DFT results

Compound  Space group  Functional  Result
Ca4NpN5  I4/m  r2SCAN  net moment 0.00 μB/atom
Ba2SeF2  Fddd  r2SCAN+rVV10  distance to the next valence band 0.00 eV
AgF  Pm-3m  HSE06 with spin–orbit coupling  electron density of states mass 0.36 m_e; effective density of conduction states at 300 K 5.4e+18 per cm³; hole mass 3.0 m_e; hole density of states mass 4.3 m_e; effective density of valence states at 300 K 2.2e+20 per cm³
SrHgBe2F8  C2/m  r2SCAN  energy above hull 48 meV/atom; cohesive energy 4.60 eV/atom; density 4.70 g/cm³; formation energy with spin-orbit coupling -3.189 eV/atom